DFT results

1. PZT 50/50 in P4/mmm: PBE0 calculated minimum direct band gap 4.079 eV
2. ReO3-type aluminum fluoride: BLYP arithmetic mean of the Voigt and Reuss shear moduli 66.41 GPa, VRH Young's modulus 164.2 GPa, C11 261.4 GPa, C12 24.92 GPa, C44 44.21 GPa
3. CsCl-type InSe in Pm-3m: DFT (PBEsol) ⟨vF⟩ 8.019 10⁵ m/s, energy relative to the I4/mcm phase 197.2 meV per atom
4. Pb2SeS in P4/mmm, uniaxial strain ε = +1.6% along [001]: CHGNet 0.3.0 (machine-learned potential) strain energy per atom 0.269 meV per atom, longitudinal stress in uniaxial tension (+) or compression (−) 0.152 GPa
5. PtNiGeSi in Pm: MACE-MPA-0 (machine-learned potential) B0 152 GPa
6. Pd2GeBi in Cm, -1% uniaxial strain along [100]: DFT (PBE) unit-cell edge length a 6.983 Å, cell parameter along the b axis 8.548 Å, unit cell dimension c 5.437 Å, mass per unit volume 10.59 g/cm3, average nearest-neighbor distance 2.714 Å, d_min(Ge–first shell) 2.635 Å
7. VSn2 in P6422, +1.2% uniaxial strain along [0001]: DFT (PBEsol) average transverse strain -0.269 %
8. Cs3NiF5 in P4/mbm: MACE-MPA-0 (machine-learned potential) V/N 24.2 Å³ per atom
9. CuC5N3H4S in P21, ε_biax = +1% in the (001) plane: PBE+D3(BJ) (remark: doubtful) harmonic mean of the directional hole effective masses 2.084 m_0
10. TiSiC2 in P3m1, P3m1 atomic arrangement with 38% mixed pairs: DFT (PBEsol) (remark: doubtful: it includes the strain energy of another functional's geometry) formation energy per atom -0.12 eV atom⁻¹
11. GaAl2 in P-3m1, uniaxial strain ε = +3% along [0001]: DFT (PBEsol) lowest ω_opt(Γ) (< 0 if imaginary) 59.38 1/cm
12. MoSSe, sheet: HSE06 hybrid DFT (remark: doubtful) E_vac − E_CBM 4.18 eV
13. Ti4Ir7Co in C2/m: PET-OMat-S (machine-learned potential) arithmetic mean of the Voigt and Reuss shear moduli 103.4 GPa, VRH Young's modulus 270.1 GPa
14. In2Ga3AlAs6 in Cm, +1% uniaxial strain along [100]: DFT (PBEsol) V/N 24.6 Å³ per atom
15. osmium tetroxide in C2/c: HSE06 hybrid DFT calculated minimum direct band gap 4.468 eV
16. HfSnSSe3 in P3m1, -1.5% biaxial strain in the (0001) plane: GW (G0W0 from PBE) calculated minimum direct band gap 1.353 eV